Computed values

formula, space group, case, theory, result
CuBaBr3, No. 9, -, r2SCAN+rVV10, volume per atom 29.7 Å³/atom
RbF3, No. 166, -, DFT-HSE06, theoretical band gap 4.26 eV
Si4OCl4, Pm, -, r2SCAN+D4, heat of formation -1.18 eV per atom
RhHfGe, No. 189, -, DFT-r2SCAN, heat of formation -0.93 eV per atom
Hg2P3Cl, No. 15, -, "r2SCAN, of the electrons alone, at long wavelengths", linear birefringence 0.214; optical refractive index 3.164
Lu3GaZr2F20, P1, -, DFT-HSE06, theoretical band gap 8.44 eV
BiSrCsO3, No. 164, -, DFT-r2SCAN, D_calc 6.26 g/cm3; ΔE vs. competing phases -6 meV per atom; cohesive energy 4.19 eV per atom
PbPd, No. 221, "wavelength: 800, thickness: 10", DFT-PBEsol, minimum plasma energy over polarizations 7.22 eV; reflectance at 800 nm 78 %; LSPR quality factor −ε′/ε″ (λ = 800 nm) 1.01; CIE L* 83; redness (a*) 3; b* 17